Computed values

DFT-PBE gives Ta5NbC2N (P1) a density of states within about 0.4 eV of the Fermi level of 0.349 states/eV per atom and an energy of mixing from Ta5NbN3 and Ta5NbC3 in the Cm structure of -14.41 meV/atom.
DFT-PBEsol gives Bi replacing Si in cobalt nickel silicide (CoNi3Si8) (#221) (1 in 16) (remark: doubtful: it includes the strain energy of another functional's geometry) a substitution energy of 3.21 eV.
DFT-PBEsol predicts that a (100) slab of Ta2CN (#44) (6.0 Å film) has a mean distance to the nearest neighbour of 2.094 Å, a distance between the film's outermost nuclei of 4.315 Å and a shortest distance between two atoms of 2.007 Å.
DFT (LDA) gives a (11-20) slab of SiC (#166) (7.7 Å film) a work function of 5.03 eV. In experiments on SiC (phase not stated), the work function is 4.4 eV.
DFT-PBEsol predicts that a (001) slab of rock-salt ScC (#225) (13.9 Å film) has a surface energy of 1.48 J/m².
DFT-PBE predicts that In replacing Si (site 2 of 2) in LaSi2TaO8 (#119) (1 in 6) (remark: doubtful) has a substitution energy of 4.81 eV.
WC gives a (001) slab of Ti-W-Al compound TiWAl (#42) (7.0 Å film) a work function of 4.30 eV.
PBE+D3(BJ) predicts that AlBN2 (#115) (remark: doubtful: the cell and its end members may not have kept one structure) has an energy of mixing from BN and AlN in the F-43m structure of 329.4 meV/atom.